At the r2SCAN level, N on O's site in amorphous In-Ga-Zn oxide (In:Ga:Zn = 1:1:4) (at an O site originally bonded to Zn at 1.99 Å, Zn at 2.03 Å, Zn at 2.04 Å, Zn at 2.09 Å, Fermi level at the conduction band minimum, against ½N2 and ½O2) (remark: a learned potential made the glass; not checked against measurements, and a related check on crystals missed; one site in one model) shows a formation energy (charge +1) of 5.44 eV and a formation energy (charge -1) of 3.80 eV.
According to r2SCAN+rVV10, a single W adatom on one layer of pseudomorphic Rh on Ru(0001) (remark: this method missed its lab check on metal adatoms; the added element's arrangement is assumed) has an adsorption energy from the free atom (negative if bound) of -6.156 eV.
According to r2SCAN+rVV10, single Nb adatom on a free-standing h-BN monolayer containing a divacancy (remark: not checked against measurements; leaving the opening costs more) has a barrier to pass through the sheet from where it lands of 1.07 eV.
At the ωB97M-V/C-PCM//B3LYP-D4 level, the aqueous cleavage of the In-O bond of In(OH)2(H2O)-OIn(OH)2(H2O) (a cluster model of In2O3) by oxalic acid (3 further explicit waters, etchant at 1 mol/L, a path on which the metal first binds the new group) (remark: this method missed its lab check; includes the metal's uptake of water; the metal may hold too few waters; forms with a further bridge, which can be much lower, were left out) shows a Gibbs energy of the reactant complex relative to the separated reactants (25 °C) of -64.7 kJ/mol, a Gibbs energy of the first transition state relative to the separated reactants (In-O forms, 25 °C) of -21.3 kJ/mol, a Gibbs energy of the first intermediate relative to the separated reactants (with the bond whole and a new group other than water on the metal, 25 °C) of -116.1 kJ/mol, a Gibbs energy of the second transition state relative to the separated reactants (In-O forms, 25 °C) of -91.7 kJ/mol, a Gibbs energy of the second intermediate relative to the separated reactants (with the bond whole and a new group other than water on the metal, 25 °C) of -148.9 kJ/mol and a Gibbs energy of the product complex relative to the separated reactants (25 °C) of -100.8 kJ/mol.
At the HSE06 level, a nearest-neighbor F_i–N_C pair in 4H-SiC (4H polytype, charge +1, spin 1/2, on the quasi-cubic site of C, about Cs symmetry, nucleus: Si with 4 C at 1.87 to 1.88 Å, 3.94 Å from the atom with the most spin, mean of 2 alike) (remark: this charge is never the stable one; rough, as it's sensitive to the k-mesh; the isotropic part lacks core polarization) shows an isotropic ²⁹Si hyperfine coupling a of -4.46 MHz and an axial ²⁹Si hyperfine coupling b (A∥ = a + 2b) of -1.32 MHz.
According to HSE06 (relaxed in HSE06), an interstitial O2 molecule in amorphous In-Ga-Zn oxide (In:Ga:Zn = 2:3:1) (at a site beside a void where it rests at charge 0 as a triplet O2 molecule, with O bonded to In at 2.56 Å, and O bonded to no metal, Fermi level at the conduction band minimum, against O2 gas) (remark: a learned potential made the glass; not checked against measurements, and a related check on crystals missed; without dispersion; one site in one model) has a formation energy (charge 0) of 1.24 eV, a formation energy (charge -1) of 0.66 eV and a formation energy (charge -2) of -0.16 eV.
At the r2SCAN-D4//ωB97X-D3(BJ) level, gaseous WH (name: tungsten monohydride) (remark: not checked against measurements; includes a large, rough spin-orbit shift) shows a vertical ionization energy of 8.22 eV, an adiabatic ionization energy of 8.21 eV, a vertical electron affinity of 0.74 eV, an adiabatic electron affinity of 0.75 eV and an anion vertical detachment energy of 0.77 eV.
According to transition-state theory on optB88-vdW//r2SCAN+rVV10, the reaction N-H* + SiMe3(NMe2) → N-SiMe3* + HNMe2 (SiMe3(NMe2) = (dimethylamino)trimethylsilane) on amine-functionalized monoclinic HfO2(001) bearing 3.8 bridging NH2 and 3.8 bridging OH groups per square nanometer (10 Pa gas pressure, 1.06 nm² cell) (remark: r2SCAN+rVV10 missed its lab check on sticking probabilities; a lower path may exist; the slab has a lower form) has a log10 of the net rate per site in s⁻¹, ignoring competing reactions (150 °C) of -11.9, a log10 of the net rate per site in s⁻¹, ignoring competing reactions (250 °C) of -10.1, a log10 of the net rate per site in s⁻¹, ignoring competing reactions (350 °C) of -8.9 and a log10 of the net rate per site in s⁻¹, ignoring competing reactions (450 °C) of -8.0.
At the r2SCAN level, an O2 molecule at an interstitial site in amorphous InGaZnO with an In:Ga:Zn ratio of 10:1:1 (at the edge of a void, where it stays an S = 1 O2 molecule at net charge 0, one O with no metal neighbor and the other attached to In at 2.43 Å) (remark: a learned potential made the glass; not checked against measurements, and a related check on crystals missed; one site in one model) shows a transition level below conduction band (0/-2) of 0.07 eV, a transition level below conduction band (0/-1) of 0.23 eV and a transition level below conduction band (-1/-2) of -0.09 eV.
According to LAK on r2SCAN geometries, an O atom (bonded to 2 In and 1 Ga; 2.95 Å from the defect) at an O vacancy (charge +2; the missing O was bonded to 2 In and 1 Ga; nearest metals Ga at 2.0 Å, In at 2.0 Å, In at 2.9 Å, In at 3.4 Å and Ga at 3.5 Å) in amorphous mixed oxide of indium, gallium and zinc in the atomic proportions 1:2:1 (remark: such values missed their lab check; a learned potential made the glass; includes a lasting rearrangement of the glass) has a quadrupole coupling C_Q of ¹⁷O of 4.13 MHz.
According to BEEF-vdW on rev-vdW-DF2 geometries, an ordered monolayer of the carboxylic acid C13H26O2 (R-COOH → RCOO* + ½ H2, R = dodecyl) on bare Au(111) (3.92 molecules per nm², 2 per cell) (remark: not checked against measurements; without the herringbone reconstruction) has a reaction energy per molecule (from the uncoated surface and the gas, negative if favourable) of -0.02 eV and a work function of the uncoated surface of 5.39 eV.
According to LDA on r2SCAN+rVV10 geometries, a β-Ga2O3 film (C2/m phase, (001) orientation, free-standing, 6 cation layers) (indexed on a 12.2 × 3.0 × 5.8 Å cell, 2×1 cell, with 1 × (3 O replaced by 2 N) on each face per 37 Å² cell) (remark: not checked against measurements) has a surface energy (mean of both faces, relative to the crystal and free NH3 and H2O at 0 K) of 3.01 J/m2, an energy relative to the bulk β (C2/m) phase and free NH3 and H2O at 0 K of 583.0 meV per cation, an energy change from the bare film (per 3 O replaced by 2 N, taking up NH3 and giving off H2O, negative if favorable) of 3.050 eV and a magnitude of the difference between its faces' vacuum levels of 0.00 eV.
At the r2SCAN+rVV10//rev-vdW-DF2 level, dissociation of adsorbed CHNH2 into CHNH* and H* on Si-terminated t-MoSi2(112) (tetragonal) (remark: the same calculation in rev-vdW-DF2 missed its lab check; the surface itself rearranges) shows an activation barrier from the adsorbed reactant of 1.02 eV.
According to RPBE, a silicon dangling bond back-bonded to three oxygen atoms near the interface of SiO2 with Si0.5Ge0.5(001) coherently strained to Si (3.6 Å into the amorphous SiO2 from interface 2, total charge 0, reaction: Si• + HF → Si-F + H) (remark: one path at one site in one model; the released atom ends up bonded, not free; more than one step, with one saddle converged; not checked against measurements) has a forward barrier of 0.92 eV.
According to ωB97X-D3(BJ), an intermediate of the gas-phase ligand exchange Rh(acac)(cod) + AlH3 → RhH(cod) + AlH2(acac) (singlet, with both the old and the new bonds; acac: acetylacetonate, cod: 1,5-cyclooctadiene) has an entropy at 298 K and 1 bar relative to the separated reactants of -146.4 J/(mol K), a Rh-Al distance (additional bond between the two reactants) of 2.62 Å, a Rh-Al Mayer bond order (additional bond between the two reactants) of 0.40 and a total Hirshfeld charge on the first reactant's atoms of 0.18 e.
At the r2SCAN+rVV10 level, AbA/BcB/CaC-stacked 3-layer WSe2 (stacking written from the bottom layer up, anion sites capitalized) shows a spacing between the facing atomic planes of layers 1 and 2 (from the bottom) of 3.282 Å and a spacing between the facing atomic planes of layers 2 and 3 (from the bottom) of 3.282 Å.
At the PBEsol level, Ti-alloyed polar Pca2₁ HfO2 with Ti on 6.25% of cation sites ((111) film with εxx = εyy = +1% in the film plane, one quasirandom Hf30Ti2O64 supercell, monodomain, index 1 for the long axis, index 3 for the polarization direction relative to fluorite) (remark: not checked against measurements) shows an elastic constant C11 of 297 GPa, an elastic constant C22 of 371 GPa, an elastic constant C33 of 369 GPa, an elastic constant C23 of 110 GPa, an elastic constant C13 of 74 GPa and an elastic constant C12 of 102 GPa.
At the r2SCAN with HSE06 band edges level, interstitial B in HfZrO4 (space group Cmmm) (remark: a lower state may be missing) shows a zero phonon line (hole capture at charge -3) of 4.39 eV, a relaxation energy (hole capture at charge -3) of 0.95 eV, a mean phonon energy (hole capture at charge -3) of 59 meV, a lower bound on the Huang Rhys factor (hole capture at charge -3) of 16.0, a classical barrier to nonradiative capture (hole capture at charge -3) of 3.13 eV and an emission width at 300 K (hole capture at charge -3) of 0.62 eV.
At the HSE06+rVV10 on r2SCAN+rVV10 geometries level, one Cu atom on free-standing single-layer 1H-MoS2 with 3 vacant S columns around one ring (remark: the same calculation in r2SCAN+rVV10 missed its lab check) shows a binding energy (at its deepest site, against the free atom, positive if bound) of 3.53 eV, an energy relative to the free atom (at the transition state for passing through) of -2.02 eV, an energy relative to an adatom on the pristine sheet (at its deepest site) of -2.16 eV and an energy relative to an adatom on the pristine sheet (at the transition state for passing through) of -0.65 eV.
According to RPBE ΔSCF on r2SCAN+rVV10 geometries, a surface Si atom (bonded to 2 Co, and to 2 Cl and Ta of the adsorbate; 0.9 Å above the adsorbate-free surface's top heavy atom) beside reacted TaCl5 (split into Cl3Ta (on Co and Si), Cl (on Si) and Cl (on Co and Si)) on CoSi2(111) (bare, Si-Co-Si termination) (surface concentration Γ = 0.91 nm⁻²) (remark: its lab check passed, but had no case like this; other products may be lower) has a core-level Si 2p3/2 binding energy (from the Fermi level, calibrated to one measured line) of 100.22 eV and a core-level Si 2p3/2 binding-energy shift (relative to the substrate's own line) of 0.72 eV.
According to ωB97M-V//ωB97X-D3(BJ), the gas-phase dissociation AlF3(py)⁺ → AlF3 + pyridine⁺ (py: pyridine) (remark: not checked against measurements) has a dissociation energy at 0 K of 0.39 eV.
According to transition-state theory on rev-vdW-DF2//r2SCAN+rVV10, the reaction CH3O3S* + H2O → MeSO3H + OH* at a full inhibitor layer of methanesulfonic acid (bound by MeSO3H + NH2* → CH3SO3* + NH3; 3.4 per nm²) on a-Si3N4 surface bearing 4.3 NH2 groups and 4.3 NH groups per nm² (10 Pa gas pressure, 1.16 nm² cell) (remark: r2SCAN+rVV10 missed its lab check on layers' densities and losses; its edge-sharing tetrahedra may be unusually reactive; one patch of a glass that a learned potential made; the slab has a lower form) has a Arrhenius activation energy of the reaction from the adsorbed state (250 °C) of 1.65 eV, a log10 of the rate constant of the reaction from the adsorbed state in s⁻¹ (250 °C) of -4.2, a log10 of the reverse rate constant in s⁻¹ (250 °C) of -3.1, a Arrhenius activation energy of desorption of the gaseous product (250 °C) of 1.04 eV, a log10 of the rate constant of desorption of the gaseous product in s⁻¹ (250 °C) of 8.1 and a log10 of the reaction probability per collision (250 °C) of -15.5.
According to PBEsol ΔSCF on r2SCAN geometries, interstitial F next to interstitial H in wurtzite GaN (space group P63mc) (charge 0, atom: F with 3 Ga at 1.94 to 2.15 Å and 5 N at 2.31 to 2.43 Å, part of the defect) (remark: such values missed their lab check, which had only other elements) has a core-level F 1s binding-energy shift (relative to F on N's site at charge +2) of -2.80 eV.
At the rev-vdW-DF2 level, Ti interstitial inside the layer of free-standing monolayer 2H-WS2 (remark: the same atoms are lower as another defect; not checked against measurements) shows a binding energy of the free neutral atom to the sheet (positive if bound) of 1.17 eV.